DFT results

formula	space group	system	method	remark	result
rhodium	No. 225	cleavage along the (211) plane, cut between atomic planes 0.78 Å apart	RPBE on rescaled r2SCAN geometries	not checked against measurements; may be of another magnetic state	relaxed cleavage energy (sum over both faces, 1×1 cell) 4.23 J/m2; unrelaxed cleavage energy (total for both faces) 4.37 J/m2; ideal cleavage strength (rigid separation, estimated at the opening where the r2SCAN stress peaks) 28.7 GPa
InAs	F-43m	cleavage on the (100) plane, with a stepped cut in a cell of 6.11 × 6.11 Å	PBEsol on rescaled r2SCAN geometries	not checked against measurements; may be of another magnetic state; the clean faces are a reconstruction, which may need heat to form; may depend on the slab's thickness	relaxed cleavage energy (sum over both faces, most stable structure found in r2SCAN) 1.40 J/m2
barium stannate	No. 221	cleavage along the (110) plane, cubic perovskite structure, with a stepped cut in a cell of 5.84 × 8.27 Å	r2SCAN+rVV10 on r2SCAN geometries	not checked against measurements; may depend on the slab's thickness	relaxed cleavage energy (sum over both faces, most stable structure found in r2SCAN) 3.27 J/m2
ruthenium	No. 194	(0001) cleavage with H occupying interstitial sites on the fracture plane, 5.26 H per nm² or 1 per 3 primitive cells of the plane, neutral cell, cut between atomic planes 2.13 Å apart	r2SCAN+rVV10 on r2SCAN geometries	not checked against measurements	relaxed W_sep (total for the two surfaces) 5.65 J/m2
iridium	No. 225	(111) cleavage through a layer of substitutional Pt on Ir sites, 3.91 Pt per nm² or 1 per 4 primitive cells of the plane, neutral cell, cut between atomic planes 2.22 Å apart	RPBE on rescaled r2SCAN geometries	not checked against measurements	relaxed W_sep (total for the two surfaces) 3.81 J/m2
molybdenum	No. 229	(100) cleavage through a layer of substitutional Cu on Mo sites, 2.52 Cu per nm² or 1 per 4 primitive cells of the plane, neutral cell, cut between atomic planes 1.58 Å apart	PBEsol on rescaled r2SCAN geometries	not checked against measurements; may be of another magnetic state	relaxed W_sep (total for the two surfaces) 6.28 J/m2
dinickel silicide	No. 62	cleavage along the (001) plane, Co2Si-type structure, axes b < a < c, cut between atomic planes 0.63 Å apart, with Ni outermost on both sides	r2SCAN+rVV10 on r2SCAN geometries	not checked against measurements	relaxed cleavage energy (sum over both faces, 1×1 cell) 5.12 J/m2; unrelaxed cleavage energy (total for both faces) 5.39 J/m2; ideal cleavage strength (rigid separation, estimated at the opening where the r2SCAN stress peaks) 32.8 GPa
molybdenum ditelluride	No. 194	cleavage along the (0001) plane, 2H polytype, cut between atomic planes 3.52 Å apart, with Te outermost on both sides	r2SCAN+rVV10	not checked against measurements	relaxed cleavage energy (sum over both faces, 1×1 cell) 0.375 J/m2; unrelaxed cleavage energy (total for both faces) 0.375 J/m2; critical cleavage stress σc for rigid separation 1.60 GPa; opening displacement at peak traction 0.74 Å
Cu	Fm-3m	cleavage through a sheet of Mn on Cu sites in the (111) plane, 9.04 Mn per nm² or 1 per 2 primitive cells of the plane, neutral cell, cut between atomic planes 2.06 Å apart	PBEsol on rescaled r2SCAN geometries	not checked against measurements	relaxed W_sep (total for the two surfaces) 3.46 J/m2
cadmium	No. 194	cleavage along the (10-10) plane, cut between atomic planes 1.71 Å apart	r²SCAN	not checked against measurements; may depend on the slab's thickness	relaxed cleavage energy (sum over both faces, 1×1 cell) 1.205 J/m2
titanium	No. 194	cleavage along the (10-11) plane, cut between atomic planes 1.86 Å apart	RPBE on rescaled r2SCAN geometries	not checked against measurements; may be of another magnetic state; in r2SCAN the structure is unstable, or nearly so, even before it's strained	relaxed cleavage energy (sum over both faces, 1×1 cell) 3.54 J/m2; unrelaxed cleavage energy (total for both faces) 3.65 J/m2; ideal cleavage strength (rigid separation, estimated at the opening where the r2SCAN stress peaks) 16.5 GPa
alumina	No. 167	cleavage along the (10-14) plane, corundum-type structure, a cut that shares one atomic plane's atoms between the two sides, with O outermost on both sides	r²SCAN	not checked against measurements	relaxed cleavage energy (sum over both faces, 1×1 cell) 4.76 J/m2
CdSe	F-43m	cleavage on the (111) plane, cut between atomic planes 2.65 Å apart, with Cd outermost on one side and Se on the other	HSE06 on r2SCAN geometries	not checked against measurements; may depend on the slab's thickness	relaxed cleavage energy (sum over both faces, 1×1 cell) 1.959 J/m2
zirconium diboride	No. 191	cleavage along the (10-10) plane, AlB2-type structure, with a stepped cut in a cell of 3.17 × 7.10 Å	PBEsol on rescaled r2SCAN geometries	not checked against measurements; may be of another magnetic state	relaxed cleavage energy (sum over both faces, most stable structure found in r2SCAN) 7.89 J/m2
iridium monosilicide	No. 62	cleavage along the (100) plane, MnP-type structure, axes b < a < c, with a stepped cut in a cell of 6.50 × 7.06 Å at 63°	r2SCAN+rVV10 on r2SCAN geometries	not checked against measurements	relaxed cleavage energy (sum over both faces, most stable structure found in r2SCAN) 5.85 J/m2
silica	No. 136	cleavage along the (100) plane, rutile-type structure, cut between atomic planes 0.47 Å apart, with O outermost on both sides	r²SCAN	not checked against measurements	relaxed cleavage energy (sum over both faces, 1×1 cell) 2.66 J/m2; unrelaxed cleavage energy (total for both faces) 4.80 J/m2; critical cleavage stress σc for rigid separation 43.5 GPa; opening displacement at peak traction 0.45 Å; rigid separation energy per cut bond 1.67 eV